wollastonite (calcium metasilicate) (P1̄)
functional: r2SCAN shifted to the HSE06 gap
principal refractive index at 589 nm (36° from a): 1.63
refractive index for 589 nm light polarised parallel to the b-axis: 1.64
refractive index n for 589 nm light polarised at 43° to the c axis: 1.64
experiment: refractive index 1.632 (wollastonite, at 589 nm, single listed value)

Cu4Te5O12Cl4 (P4/n)
functional: DFT (r2SCAN)
pressure derivative of the band gap: 9.3 meV/GPa
calculated V(dE_g/dV): -0.43 eV
calculated volume deformation potential of the minimum direct band gap: -0.39 eV
volume dependence of the magnetic moment, ∂ln m/∂ln V: 0.11
K: 45.9 GPa